Calculated properties

Within ωB97X-D3(BJ), gaseous Ti(CF3)4 (name: tetrakis(trifluoromethyl)titanium) is found to have a distance from the titanium centre to a ligand carbon atom of 2.116 Å, a min ∠C-Ti-C of 109 deg and a maximum C–Ti–C valence angle of 110 deg.